InGaZnO<sub>4</sub> (amorphous, low density, 5.24 g/cm³), In atom (neighbours O at 2.10, 2.12, 2.20 and 2.33 Å; nearest metal Zn at 3.15 Å; 2.35 Å from the defect) with the most spin in its sphere at an O vacancy holding one H (charge 0; as H on metal; the missing O was bonded to 1 In, 1 Ga and 1 Zn; nearest metals Ga at 1.9 Å, Zn at 2.3 Å, In at 2.3 Å, Zn at 2.7 Å and In at 3.2 Å) by HSE06 on r2SCAN geometries (remark: a learned potential made the glass; it may ionize in a larger cell; this form is never the stable one in HSE06) -> spin-up minus spin-down s-electron count in the atomic PAW sphere 0.250 electrons, p-orbital spin population in the atom's PAW sphere 0.083 electrons, d component of the site-projected spin magnetisation (PAW sphere) 0.001 electrons
CF<sub>2</sub> adsorbed on bare α-quartz SiO<sub>2</sub>(0001) with siloxane-bridge termination, molecular adsorption, coverage 0.70 nm⁻² by r2SCAN+rVV10 -> net Bader charge of the adsorbate 0.00 e, adsorption-induced change in vacuum level, ΔE<sub>vac</sub> 0.01 eV